Computed values

Task: estimate the LDA result for GaTlSeTe [R3m].
Answer: density of states within about 0.2 eV of the Fermi level 0.130 states/eV per atom

Task: estimate the PBE+D3(BJ) result for TiMoS₄ (titanium molybdenum sulfide) [Pm] (using the WMoS₄ cell parameters).
Answer: density of states within about 0.2 eV of the Fermi level 0.553 states/eV per atom

Task: estimate the PW91 result for Ta₂MoVC₄ (tantalum molybdenum vanadium carbide) [C2/m].
Answer: density of states within about 0.2 eV of the Fermi level 0.386 states/eV per atom

Task: estimate the LDA+SOC result for beta-Hg [I4/mmm].
Answer: density of states within about 0.2 eV of the Fermi level 0.238 states/eV per atom and mean Fermi velocity 11.35 10⁵ m/s

Q: What does AM05 give for PtAgCuIn intermetallic [Pmmm]?
A: The density of states within about 0.2 eV of the Fermi level is 0.374 states/eV per atom and the mean Fermi velocity is 7.841 10⁵ m/s.

Q: What does r2SCAN give for NbTaCr₂N₂ (niobium tantalum chromium nitride) [P4mm] (using the NbWCr₂N₂ cell parameters) (remark: doubtful: the average over energy may be far from the value at the Fermi level itself, and can even change the other way)?
A: The density of states within about 0.2 eV of the Fermi level is 0.349 states/eV per atom.

Q: What does PBE+D2 give for NiCuAl₂ intermetallic [P4/mmm]?
A: The density of states within about 0.2 eV of the Fermi level is 0.228 states/eV per atom and the mean Fermi velocity is 9.225 10⁵ m/s.

Task: estimate the PBE result for manganese gallium nitride [Pm3̄m] (ε_biax = +1% in the (001) plane).
Answer: density of states within about 0.2 eV of the Fermi level 0.743 states/eV per atom, spin polarisation near the Fermi level -29.22 %, largest spin moment on one atom 1.066 μB, energy relative to the unstrained cell 3.345 meV/atom and mean in-plane stress, positive in tension 4.773 GPa
When unstrained Mn3GaN (cubic, Pm-3m) is measured, the ordered moment is 2.34 μB (for Mn, 4.2 K).

Q: What does r2SCAN give for Co7Ni [Pmm2] (-1.5% biaxial strain in the (001) plane)?
A: The density of states within about 0.2 eV of the Fermi level is 0.747 states/eV per atom, the spin polarisation near the Fermi level is -67.33 %, the largest spin moment on one atom is 1.824 μB, the energy relative to the unstrained cell is 5.740 meV/atom and the mean in-plane stress, positive in tension is -6.090 GPa.

Q: What does optB88-vdW give for TiCdO₂S [P4/mmm]?
A: The density of states within about 0.2 eV of the Fermi level is 0.143 states/eV per atom.

Task: estimate the PBE result for VSnS₄ (vanadium tin sulfide) [Cmmm].
Answer: density of states within about 0.2 eV of the Fermi level 0.365 states/eV per atom, spin polarisation near the Fermi level 67.34 % and largest spin moment on one atom 1.105 μB

Q: What does PBE give for ruthenium [Fm3̄m]?
A: The density of states within about 0.2 eV of the Fermi level is 1.113 states/eV per atom, the mean Fermi velocity is 6.677 10⁵ m/s, the shear modulus (Hill average) is 188.4 GPa, the Young's modulus (Hill average) is 469.4 GPa, the elastic constant C11 is 470.3 GPa and the elastic constant C12 is 226.0 GPa.
In experiments on Ru (P63/mmc), the shear modulus is 172 GPa. In experiments on Ru (hcp, P63/mmc), the Young's modulus is 414 GPa (293 K, static).

Q: What does PBE give for Ti2PdRuSi4 [Pm] (at 3 GPa)?
A: The density of states within about 0.2 eV of the Fermi level is 0.646 states/eV per atom.

Q: What does r2SCAN+rVV10 give for Th₂Cu intermetallic [I4/mcm]?
A: The density of states within about 0.2 eV of the Fermi level is 1.037 states/eV per atom.

Task: estimate the PBE result for TiNi₃Al₂ intermetallic [P3̄m1].
Answer: density of states within about 0.2 eV of the Fermi level 0.387 states/eV per atom

Q: What does PBE give for SrNi₂As₂ (strontium nickel arsenide) [I4/mmm] (+3% (001) biaxial strain, out-of-plane dimension fixed)?
A: The density of states within about 0.2 eV of the Fermi level is 0.634 states/eV per atom, the energy relative to the unstrained cell is 17.43 meV/atom and the mean in-plane stress, positive in tension is 4.833 GPa.

Task: estimate the PBE result for NbVZn₆ intermetallic [P4/mmm] (ε_biax = +1.5% in the (001) plane).
Answer: density of states within about 0.2 eV of the Fermi level 0.455 states/eV per atom, energy relative to the unstrained cell 3.119 meV/atom and mean in-plane stress, positive in tension 2.648 GPa

Task: estimate the vdW-DF result for hexagonal InNi₂.
Answer: density of states within about 0.2 eV of the Fermi level 0.678 states/eV per atom

Q: What does PBEsol give for TaWAs₂ (tantalum tungsten arsenide) [Pmm2] (under uniaxial strain of -1.5% in the [001] direction, other dimensions fixed)?
A: The density of states within about 0.2 eV of the Fermi level is 0.395 states/eV per atom, the mean Fermi velocity is 4.598 10⁵ m/s, the energy relative to the unstrained cell is 3.413 meV/atom and the uniaxial stress, positive in tension is -4.486 GPa.

Q: What does r2SCAN give for Bi₂RuTiO₆ (bismuth ruthenium titanium oxide) [P4/mmm]?
A: The density of states within about 0.2 eV of the Fermi level is 0.367 states/eV per atom, the spin polarisation near the Fermi level is -36.37 % and the largest spin moment on one atom is 0.503 μB.

Q: What does PBE give for Pd₆SiGe₂ [P3] (ε_biax = +2.4% in the (0001) plane)?
A: The density of states within about 0.2 eV of the Fermi level is 0.225 states/eV per atom and the mean in-plane stress, positive in tension is 1.615 GPa.

Task: estimate the PBEsol result for Ga₃Sb₂As [P3m1] (ε_biax = +1.5% in the (0001) plane).
Answer: density of states within about 0.2 eV of the Fermi level 0.039 states/eV per atom, energy relative to the unstrained cell 4.283 meV/atom and mean in-plane stress, positive in tension 1.759 GPa

Q: What does PBEsol give for NiPdGeSi [Pm]?
A: The density of states within about 0.2 eV of the Fermi level is 0.294 states/eV per atom, the shear modulus (Hill average) is 66.39 GPa and the Young's modulus (Hill average) is 175.2 GPa.

Task: estimate the LDA result for trinickel aluminide [Fm3̄m] (remark: doubtful).
Answer: density of states within about 0.2 eV of the Fermi level 0.672 states/eV per atom

Task: estimate the PBEsol result for PdNi₃Ge₄ (palladium nickel germanide) [Pm] (ε_biax = -0.8% in the (010) plane).
Answer: density of states within about 0.2 eV of the Fermi level 0.285 states/eV per atom, energy relative to the unstrained cell 0.630 meV/atom and mean in-plane stress, positive in tension -0.997 GPa

Task: estimate the WC result for HfZr₂TiN₄ (hafnium zirconium titanium nitride) [P2/m] (ε_biax = +3.6% in the (001) plane).
Answer: density of states within about 0.2 eV of the Fermi level 0.382 states/eV per atom

Q: What does PBEsol give for Co₂Cu intermetallic [I4/mcm]?
A: The density of states within about 0.2 eV of the Fermi level is 1.097 states/eV per atom, the spin polarisation near the Fermi level is -70.15 % and the largest spin moment on one atom is 1.699 μB.

Q: What does PBEsol give for RuNiGe2 [P21/m] (-1.2% biaxial strain in the (001) plane)?
A: The density of states within about 0.2 eV of the Fermi level is 0.402 states/eV per atom, the energy relative to the unstrained cell is 3.387 meV/atom and the mean in-plane stress, positive in tension is -3.060 GPa.

Q: What does MS2 give for NaPdGa₆ intermetallic [P4/mmm]?
A: The density of states within about 0.2 eV of the Fermi level is 0.306 states/eV per atom.

Task: estimate the r2SCAN result for TaTiSiGe [Pmm2] (+1% [010] uniaxial strain).
Answer: density of states within about 0.2 eV of the Fermi level 0.483 states/eV per atom, energy relative to the unstrained cell 0.312 meV/atom and uniaxial stress, positive in tension 0.780 GPa

Task: estimate the SCAN result for MgCNi₃ [Pm3̄m] (-2.4% (001) biaxial strain, out-of-plane dimension fixed).
Answer: density of states within about 0.2 eV of the Fermi level 0.815 states/eV per atom

Task: estimate the r2SCAN result for PtNi3 [C2/m].
Answer: density of states within about 0.2 eV of the Fermi level 1.130 states/eV per atom, spin polarisation near the Fermi level -74.68 % and largest spin moment on one atom 0.913 μB